Computed values

## NaTi6Ta4V3NS25 in P3
r²SCAN results
remark: the magnetic order is undecided
net magnetic moment: 0.1 μB/atom

## AlB in R3m
r2SCAN+rVV10 results
net magnetic moment: 0.0 μB/atom

## Ba2SnP2Te in Pnma
r2SCAN+rVV10 results
net magnetic moment: 0.0 μB/atom

## CsHf12B16Bi7 in P3m1
r2SCAN+rVV10 results
remark: the magnetic order is undecided
net magnetic moment: 0.0 μB/atom

## Ba2SrTeO6 in R-3
r²SCAN results
net magnetic moment: 0.0 μB/atom

## HfW2O2Se4 in P-3m1
r2SCAN+rVV10 results
net magnetic moment: 0.0 μB/atom

## CuSbTe in I41md
r²SCAN results
net magnetic moment: 0.0 μB/atom

## Mg4Ir6PtAs6 in Im-3m
r²SCAN results
net magnetic moment: 0.0 μB/atom